DFT results

Crystal  Case  Theory  Remark  Result
an extra C atom in amorphous Ta50C25N25  in one cell, at the most stable site, with nearby atoms C 1.46, Ta 2.14, Ta 2.28, Ta 2.39, Ta 2.46, Ta 2.47, Ta 2.68 Å away, without zero-point energy  DFT-r2SCAN  not checked against measurements; a learned potential made the glass  per-atom solution energy at the ground-state site, relative to diamond -0.49 eV
single F atom inserted into amorphous Ru₇₀Ta₃₀  in one cell, at the most stable site, with nearby atoms Ta 2.08, Ta 2.10, Ru 2.33, Ru 2.35 Å away, without zero-point energy  PBEsol on rescaled r2SCAN geometries  not checked against measurements; a learned potential made the glass  E_sol (most stable site, per atom, vs. F₂ gas) -1.81 eV
an extra F atom in amorphous Ta4N  in one cell, at the most stable site, with nearby atoms Ta 2.06, Ta 2.16, Ta 2.19 Å away, without zero-point energy  RPBE on rescaled r2SCAN geometries  not checked against measurements; a most stable site has a host atom moved to another place, and a lower one may have been missed; a learned potential made the glass  E_sol (most stable site, per atom, vs. F₂ gas) -2.40 eV
an extra S atom in amorphous W2N  mean over cells, without zero-point energy  PBEsol on rescaled r2SCAN geometries  not checked against measurements; a site's energy may be too low, if the glass itself settled; a cell of the glass isn't fully settled; a most stable site has a host atom moved to another place, and a lower one may have been missed; the glass itself settled at a site, which makes this unsure; a learned potential made the glass  lowest site solution energy per atom referenced to gaseous S₂ in its triplet state -2.11 eV
single N atom inserted into amorphous Ta₅₀Si₂₀N₃₀  mean over cells, without zero-point energy  DFT-r2SCAN  not checked against measurements; the glass itself settled at a site, which makes this unsure; a learned potential made the glass  E_sol (most stable site, per atom, vs. N₂ gas) -1.46 eV
single O atom inserted into amorphous MoN  in one cell, at the most stable site, with nearby atoms Mo 2.11, Mo 2.12, Mo 2.12, Mo 2.15 Å away, without zero-point energy  PBEsol on rescaled r2SCAN geometries  not checked against measurements; a most stable site has a host atom moved to another place, and a lower one may have been missed; a learned potential made the glass  lowest site solution energy per atom referenced to gaseous O₂ in its triplet state -3.14 eV
single F atom inserted into amorphous W₃₆Si₁₄N₅₀  in one cell, at the most stable site, with nearby atoms W 2.10, W 2.17, N 2.45 Å away, without zero-point energy  DFT-r2SCAN  not checked against measurements; a cell of the glass isn't fully settled; a learned potential made the glass  E_sol (most stable site, per atom, vs. F₂ gas) -3.99 eV
single N atom inserted into amorphous Ru₇₂B₂₈  in one cell, at the most stable site, with nearby atoms Ru 1.95, Ru 1.99, Ru 1.99, Ru 2.02, Ru 2.15 Å away, without zero-point energy  DFT-r2SCAN  not checked against measurements; a most stable site has a host atom moved to another place, and a lower one may have been missed; a learned potential made the glass  E_sol (most stable site, per atom, vs. N₂ gas) 0.18 eV
single S atom inserted into amorphous Ta₃₆Si₁₄N₅₀  in one cell, at the most stable site, with nearby atoms Ta 2.42, Ta 2.44, Ta 2.47, Ta 2.51, N 2.72, N 2.75, Si 2.76 Å away, without zero-point energy  DFT-r2SCAN  not checked against measurements; a cell of the glass isn't fully settled; a most stable site has a host atom moved to another place, and a lower one may have been missed; a learned potential made the glass  lowest site solution energy per atom referenced to gaseous S₂ in its triplet state -1.27 eV
single B atom inserted into amorphous TaN  in one cell, at the most stable site, with nearby atoms Ta 2.20, Ta 2.28, Ta 2.28, Ta 2.32, Ta 2.36, Ta 2.41 Å away, without zero-point energy  PBEsol on rescaled r2SCAN geometries  not checked against measurements; a most stable site has a host atom moved to another place, and a lower one may have been missed; a learned potential made the glass  lowest-energy-site solution energy per atom vs. α-rhombohedral B -0.46 eV
single Ar atom inserted into amorphous TaN  mean over cells, without zero-point energy  DFT-r2SCAN  not checked against measurements; a most stable site has a host atom moved to another place, and a lower one may have been missed; a learned potential made the glass  solution energy at the most stable site per atom, relative to Ar gas 3.49 eV
single C atom inserted into amorphous TiN  in one cell, at the most stable site, with nearby atoms Ti 2.00, Ti 2.11, Ti 2.12, Ti 2.16, Ti 2.51 Å away, without zero-point energy  RPBE on rescaled r2SCAN geometries  not checked against measurements; a site's energy may be too low, if the glass itself settled; a most stable site has a host atom moved to another place, and a lower one may have been missed; a learned potential made the glass  per-atom solution energy at the ground-state site, relative to diamond -0.27 eV
an extra B atom in amorphous Ru50Ta50  in one cell, at the most stable site, with nearby atoms Ru 2.08, Ru 2.14, Ru 2.18, Ta 2.31, Ru 2.50, Ta 2.59, Ta 2.61, Ta 2.67 Å away, without zero-point energy  RPBE on rescaled r2SCAN geometries  not checked against measurements; a learned potential made the glass  lowest-energy-site solution energy per atom vs. α-rhombohedral B -1.24 eV
single B atom inserted into amorphous TiSi  in one cell, at the most stable site, with nearby atoms Si 2.00, Si 2.04, Si 2.04, Ti 2.34, Ti 2.47, Ti 2.49, Ti 2.54, Ti 2.60, Ti 2.74 Å away, without zero-point energy  PBEsol on rescaled r2SCAN geometries  not checked against measurements; a learned potential made the glass  lowest-energy-site solution energy per atom vs. α-rhombohedral B -0.68 eV
single Br atom inserted into amorphous W₂N  in one cell, at the most stable site, with nearby atoms W 2.59, W 2.59, N 2.84, N 2.90, N 2.95, N 2.96, W 2.97 Å away, without zero-point energy  RPBE on rescaled r2SCAN geometries  not checked against measurements; the glass itself settled at a site, which makes this unsure; a most stable site has a host atom moved to another place, and a lower one may have been missed; a learned potential made the glass  E_sol (most stable site, per atom, vs. Br₂ gas) 1.70 eV
an extra Ar atom in amorphous Ru50Ta50  in one cell, at the most stable site, with nearby atoms Ru 2.44, Ru 2.67, Ta 2.67, Ru 2.75, Ta 2.75, Ta 2.77 Å away, without zero-point energy  RPBE on rescaled r2SCAN geometries  not checked against measurements; a site's energy may be too low, if the glass itself settled; a most stable site has a host atom moved to another place, and a lower one may have been missed; a learned potential made the glass  solution energy at the most stable site per atom, relative to Ar gas 6.41 eV
single O atom inserted into amorphous W₂N  in one cell, at the most stable site, with nearby atoms W 2.08, W 2.22, W 2.30, W 2.37, W 2.46 Å away, without zero-point energy  DFT-r2SCAN  not checked against measurements; the glass itself settled at a site, which makes this unsure; a cell of the glass isn't fully settled; a most stable site has a host atom moved to another place, and a lower one may have been missed; a learned potential made the glass  lowest site solution energy per atom referenced to gaseous O₂ in its triplet state -3.65 eV
single He atom inserted into amorphous Ti₃₅Si₂₂N₄₃  mean over cells, without zero-point energy  RPBE on rescaled r2SCAN geometries  not checked against measurements; the glass itself settled at a site, which makes this unsure; a most stable site has a host atom moved to another place, and a lower one may have been missed; a lowest site has an imaginary mode, so a lower one may exist; a learned potential made the glass  solution energy at the most stable site per atom, relative to He gas 0.56 eV
single O atom inserted into amorphous Ni₅₀Ta₅₀  in one cell, at the most stable site, with nearby atoms Ta 2.13, Ta 2.21, Ta 2.22, Ta 2.25, Ta 2.25, Ta 2.27 Å away, without zero-point energy  DFT-r2SCAN  not checked against measurements; a learned potential made the glass  lowest site solution energy per atom referenced to gaseous O₂ in its triplet state -3.95 eV
single He atom inserted into amorphous MoN  mean over cells, without zero-point energy  PBEsol on rescaled r2SCAN geometries  not checked against measurements; a learned potential made the glass  solution energy at the most stable site per atom, relative to He gas 0.91 eV
single Ar atom inserted into amorphous MoN  in one cell, at the most stable site, with nearby atoms Mo 2.82, Mo 2.86, N 2.92, N 2.96, N 3.10, N 3.21, N 3.23, Mo 3.31, Mo 3.35, Mo 3.39, Mo 3.43 Å away, without zero-point energy  RPBE on rescaled r2SCAN geometries  not checked against measurements; the glass itself settled at a site, which makes this unsure; a most stable site has a host atom moved to another place, and a lower one may have been missed; a learned potential made the glass  solution energy at the most stable site per atom, relative to Ar gas 3.23 eV
single O atom inserted into amorphous NbN  in one cell, at the most stable site, with nearby atoms Nb 2.16, Nb 2.20, Nb 2.25, Nb 2.33 Å away, without zero-point energy  RPBE on rescaled r2SCAN geometries  not checked against measurements; a learned potential made the glass  lowest site solution energy per atom referenced to gaseous O₂ in its triplet state -3.43 eV
single C atom inserted into amorphous Ti₄₂C₁₇N₄₁  in one cell, at the most stable site, with nearby atoms C 1.32, Ti 2.12, Ti 2.13, Ti 2.14, Ti 2.29 Å away, without zero-point energy  PBEsol on rescaled r2SCAN geometries  not checked against measurements; a most stable site has a host atom moved to another place, and a lower one may have been missed; a learned potential made the glass  per-atom solution energy at the ground-state site, relative to diamond 0.90 eV
single C atom inserted into amorphous Ta₃₆Si₁₄N₅₀  in one cell, at the most stable site, with nearby atoms Si 1.84, Ta 2.16, Ta 2.19, Ta 2.19, Ta 2.25 Å away, without zero-point energy  PBEsol on rescaled r2SCAN geometries  not checked against measurements; a most stable site has a host atom moved to another place, and a lower one may have been missed; a learned potential made the glass  per-atom solution energy at the ground-state site, relative to diamond -0.06 eV
single H atom inserted into amorphous Ru₃₇Ta₃₇N₂₆  in one cell, at the most stable site, with nearby atoms Ru 1.74, Ru 1.75, Ta 2.17 Å away, without zero-point energy  RPBE on rescaled r2SCAN geometries  not checked against measurements; a learned potential made the glass  E_sol (most stable site, per atom, vs. H₂ gas) -0.01 eV
single C atom inserted into amorphous Ti₄₇N₃₃O₂₀  in one cell, at the most stable site, with nearby atoms Ti 2.04, Ti 2.11, Ti 2.12, Ti 2.18, Ti 2.21, Ti 2.24 Å away, without zero-point energy  RPBE on rescaled r2SCAN geometries  not checked against measurements; a most stable site has a host atom moved to another place, and a lower one may have been missed; a learned potential made the glass  per-atom solution energy at the ground-state site, relative to diamond -0.87 eV
single N atom inserted into amorphous Ru₇₀Ta₃₀  in one cell, at the most stable site, with nearby atoms Ta 2.05, Ta 2.09, Ru 2.10, Ta 2.13, Ru 2.14 Å away, without zero-point energy  DFT-r2SCAN  not checked against measurements; a learned potential made the glass  E_sol (most stable site, per atom, vs. N₂ gas) -1.17 eV
single C atom inserted into amorphous W₃₆Si₁₄N₅₀  in one cell, at the most stable site, with nearby atoms Si 1.88, W 2.07, W 2.16, W 2.16, W 2.26 Å away, without zero-point energy  RPBE on rescaled r2SCAN geometries  not checked against measurements; a cell of the glass isn't fully settled; a most stable site has a host atom moved to another place, and a lower one may have been missed; a learned potential made the glass  per-atom solution energy at the ground-state site, relative to diamond -0.18 eV